DFT results

Formula; Symmetry; Functional; Result
CeS4Cl4; P-1; r2SCAN+rVV10; "nearest-neighbour S–S distance 1.89 Å; shortest Ce–Cl distance 2.58 Å"
Sc4SnSbN2; P-6m2; r2SCAN; "shortest Sc–N distance 2.24 Å; shortest Sc–Sb distance 3.02 Å; shortest Sc–Sn distance 3.08 Å"
Ti2Ta4W; P-1; r2SCAN; "shortest Ti–W distance 2.71 Å; shortest Ta–W distance 2.77 Å"
CaNF; C2/m; r2SCAN; "nearest-neighbour N–N distance 1.27 Å; shortest Ca–F distance 2.33 Å"
C14H6Br4F4I2N6; P-1; r2SCAN+rVV10; "shortest H–N distance 1.01 Å; shortest C–H distance 1.08 Å; shortest C–N distance 1.31 Å; shortest C–F distance 1.34 Å; nearest-neighbour C–C distance 1.38 Å; shortest C–Br distance 1.89 Å"
LaScGa2; P4/mmm; r2SCAN; "shortest Sc–Ga distance 2.90 Å; shortest La–Ga distance 3.27 Å"
Cs3YSb2; Ibam; r2SCAN+rVV10; "shortest Y–Sb distance 3.04 Å; shortest Cs–Sb distance 3.81 Å"
La10Ga5Br4; I4/mcm; r2SCAN+rVV10; "nearest-neighbour Ga–Ga distance 2.82 Å; shortest La–Br distance 3.09 Å; shortest La–Ga distance 3.09 Å"
Hf3Zr6O; Cmc2_1; r2SCAN; "shortest Hf–O distance 2.24 Å; shortest Zr–O distance 2.28 Å; nearest-neighbour Zr–Zr distance 3.15 Å; shortest Hf–Zr distance 3.16 Å"
HfOSe; P2_13; r2SCAN; "shortest Hf–O distance 2.10 Å; shortest Hf–Se distance 2.65 Å"
Ac2O2S; P-3m1; r2SCAN; "shortest Ac–O distance 2.50 Å; shortest Ac–S distance 3.16 Å"
BaSrSb; P4/nmm; r2SCAN+rVV10; "shortest Sr–Sb distance 3.50 Å; shortest Ba–Sb distance 3.63 Å"